Computed values

When Ga2AlIn2As5 [R3m] is calculated with r²SCAN (remark: without LO-TO splitting), the top optical phonon is 370 cm⁻¹.
We ran PBEsol on ZnY6GeN8 [P-42m, #111] and found that its volume is 16.2 Å³ per atom.
When ZnMgNa2Sb2 [P-4m2, #115] is calculated with HSE06, the volume is 26.5 Å³ per atom.
When CuNb [P4/mmm, #123] (with the lattice vectors of NbPt) is calculated with r²SCAN, the resistivity from phonons at 300 K (in the basal plane) is 16.94 μΩ cm, the resistivity from phonons at 300 K (along c) is 35.38 μΩ cm, the electron-phonon coupling constant λ is 0.871 and the electrons' mean free path at 300 K is 3.351 nm.
We ran HISS on PtNb [P4/mmm, #123] (with the lattice vectors of NbRh) and found that its lowest optical phonon at the zone centre (negative if imaginary) is 174.8 cm⁻¹.
We ran r²SCAN on NbNaLi2Se4 [I-42m, #121] (remark: doubtful: it relaxed to a cell whose proportions differ from the given one's by over 8%) and found that its lowest optical phonon at the zone centre (negative if imaginary) is 37.58 cm⁻¹.
When antiperovskite SnSr3O (-2.4% isotropic strain within the (001) plane) is calculated with LDA, the lowest optical phonon at the zone centre (negative if imaginary) is 81.29 cm⁻¹.
We ran HISS on MnCaF6 [R-3, #148] (uniaxially strained by -3% along [0001]) and found that its lowest optical phonon at the zone centre (negative if imaginary) is 41.64 cm⁻¹.